First-principles data

hybrid DFT (HSE06) run on BaCa2Sr3F6 in C2/m finished: density of states within about 0.4 eV of the Fermi energy = 0.345 states/eV per atom, ΔE_mix vs. R-3m BaSrF2 and R-3m CaSrF2 = 13.12 meV atom⁻¹
optB88-vdW run on palladium indium fluoride (Pd2InF8) in No. 12 finished: density of states within about 0.4 eV of the Fermi energy = 0.240 states/eV per atom
hybrid DFT (HSE06) run on MoSe2 in Pa-3 finished: density of states within about 0.4 eV of the Fermi energy = 0.055 states/eV per atom, spin polarisation in the vicinity of the Fermi level = -50.08 %, maximum local spin moment = 2.142 μB
r2SCAN+SOC run on TaNbW2Mo8 intermetallic in No. 2, +2.4% biaxial strain in the (100) plane, other dimensions held finished: density of states within about 0.4 eV of the Fermi energy = 0.479 states/eV per atom
optB88-vdW run on Ti4Ta4Se3S in No. 107 finished: density of states within about 0.4 eV of the Fermi energy = 0.598 states/eV per atom
BLYP run on Y3N2 in C2/m finished: density of states within about 0.4 eV of the Fermi energy = 0.427 states/eV per atom
BLYP run on Ba2Rh4Ga2AsP in No. 38 finished: density of states within about 0.4 eV of the Fermi energy = 0.331 states/eV per atom
optB88-vdW run on InB5P4As2 in No. 156 finished: density of states within about 0.4 eV of the Fermi energy = 0.169 states/eV per atom
DFT (PBEsol) run on Sc2Au2CuAg intermetallic in No. 139 finished: density of states within about 0.4 eV of the Fermi energy = 0.366 states/eV per atom, modulus of rigidity (Hill average) = 46.14 GPa, Young's modulus (Voigt–Reuss–Hill average) = 123.2 GPa, maximum zone-centre phonon frequency ω_max of the modelled cell = 250.2 cm⁻¹, ΔE_mix vs. P4/mmm ScAuAg and P4/mmm ScAuCu = 12.94 meV atom⁻¹, isotropic Poisson ratio (VRH) = 0.335
hybrid DFT (HSE06) run on Ta10MoW intermetallic in No. 12, -0.75% biaxial strain in the (001) plane finished: density of states within about 0.4 eV of the Fermi energy = 0.899 states/eV per atom, ΔE vs. the undeformed cell = 1.697 meV atom⁻¹, mean in-plane stress σ∥ (positive = tensile) = -2.118 GPa
r2SCAN+rVV10 run on yttrium tin antimonide (YSnSb2) in No. 123 finished: density of states within about 0.4 eV of the Fermi energy = 0.468 states/eV per atom
TM run on Pd6Te3Se in No. 146 finished: density of states within about 0.4 eV of the Fermi energy = 0.367 states/eV per atom, ΔE_mix vs. R32 Pd3Te2 and R32 Pd3Se2 = 0.527 meV atom⁻¹
DFT (LDA) run on AuZnAl4 intermetallic in No. 141, on the lattice of NiZnAl4 finished: density of states within about 0.4 eV of the Fermi energy = 0.208 states/eV per atom
DFT (PBEsol) run on Ca2La2Al3GaSi4 in No. 8 finished: density of states within about 0.4 eV of the Fermi energy = 0.448 states/eV per atom, modulus of rigidity (Hill average) = 50.54 GPa, Young's modulus (Voigt–Reuss–Hill average) = 121.5 GPa, maximum zone-centre phonon frequency ω_max of the modelled cell = 455.1 cm⁻¹, ΔE_mix vs. P-3m1 CaLaAl2Si2 and P-3m1 CaLaGa2Si2 = 1.217 meV atom⁻¹, isotropic Poisson ratio (VRH) = 0.202
TASK run on Cd3Sn3Se5Te in No. 156, on the lattice of Cd3Zn3Se5Te finished: density of states within about 0.4 eV of the Fermi energy = 0.234 states/eV per atom
DFT (r2SCAN) run on Sn2Cu intermetallic in No. 140 finished: density of states within about 0.4 eV of the Fermi energy = 0.380 states/eV per atom, maximum zone-centre phonon frequency ω_max of the modelled cell = 133.9 cm⁻¹
optB86b-vdW run on CdMgSn intermetallic in No. 129, on the lattice of CdMnSn finished: density of states within about 0.4 eV of the Fermi energy = 0.368 states/eV per atom
PBEsol+SOC run on ZrTi5C6 in P-3m1 finished: density of states within about 0.4 eV of the Fermi energy = 0.168 states/eV per atom
HISS run on yttrium bismuth oxide (Y6BiO12) in No. 148, -0.8% uniaxial strain along [0001] finished: density of states within about 0.4 eV of the Fermi energy = 0.438 states/eV per atom, ΔE vs. the undeformed cell = 0.634 meV atom⁻¹, axial stress under uniaxial loading (tensile positive) = -1.884 GPa
BLYP run on Ta5Rh intermetallic in No. 123 finished: density of states within about 0.4 eV of the Fermi energy = 0.844 states/eV per atom
DFT (LDA) run on Ag2MnSbS4 in No. 121 finished: density of states within about 0.4 eV of the Fermi energy = 0.302 states/eV per atom, spin polarisation in the vicinity of the Fermi level = 40.87 %, maximum local spin moment = 3.807 μB
DFT (PBEsol) run on Ge2Sn2Si3C in No. 38 finished: density of states within about 0.4 eV of the Fermi energy = 0.124 states/eV per atom, modulus of rigidity (Hill average) = 45.63 GPa, Young's modulus (Voigt–Reuss–Hill average) = 114.2 GPa, maximum zone-centre phonon frequency ω_max of the modelled cell = 536.4 cm⁻¹, isotropic Poisson ratio (VRH) = 0.252, empirically estimated Vickers hardness = 6.890 GPa
DFT (PBEsol) run on HfZr2Ti3Al6 intermetallic in No. 12 finished: density of states within about 0.4 eV of the Fermi energy = 0.809 states/eV per atom, modulus of rigidity (Hill average) = 64.17 GPa, Young's modulus (Voigt–Reuss–Hill average) = 162.4 GPa, maximum zone-centre phonon frequency ω_max of the modelled cell = 316.7 cm⁻¹, ΔE_mix vs. P4/mmm HfTiAl2 and P4/mmm ZrTiAl2 = 0.110 meV atom⁻¹, isotropic Poisson ratio (VRH) = 0.266
optB88-vdW run on Pt2CuAl intermetallic in No. 123 finished: density of states within about 0.4 eV of the Fermi energy = 0.222 states/eV per atom
hybrid DFT (HSE06) run on Ta2Nb2W4BC3 in No. 8 finished: density of states within about 0.4 eV of the Fermi energy = 0.301 states/eV per atom, ΔE_mix vs. Pm TaNbW2C2 and Pm TaNbW2B2 = -30.00 meV atom⁻¹
WC run on InGa5N4As2 in No. 1 finished: density of states within about 0.4 eV of the Fermi energy = 0.046 states/eV per atom
DFT (PBEsol) run on SnGeSi4 in No. 156, +0.8% uniaxial strain along [0001] finished: density of states within about 0.4 eV of the Fermi energy = 0.111 states/eV per atom, ΔE vs. the undeformed cell = 0.668 meV atom⁻¹, axial stress under uniaxial loading (tensile positive) = 1.154 GPa
DFT (r2SCAN) run on Ta3W6Nb2Mo intermetallic in No. 71 finished: density of states within about 0.4 eV of the Fermi energy = 0.597 states/eV per atom, maximum zone-centre phonon frequency ω_max of the modelled cell = 259.6 cm⁻¹, ΔE_mix vs. Immm TaW2Mo and Immm TaW2Nb = -5.704 meV atom⁻¹
SOGGA run on ScAgSn intermetallic in No. 38 finished: density of states within about 0.4 eV of the Fermi energy = 0.573 states/eV per atom
r2SCAN+SOC run on Nb3AlCN in No. 164 finished: density of states within about 0.4 eV of the Fermi energy = 0.415 states/eV per atom
vdW-DF-C09 run on TaWIr10 intermetallic in No. 12 finished: density of states within about 0.4 eV of the Fermi energy = 0.644 states/eV per atom
DFT (r2SCAN) run on Zr3N2S in No. 194 finished: density of states within about 0.4 eV of the Fermi energy = 0.289 states/eV per atom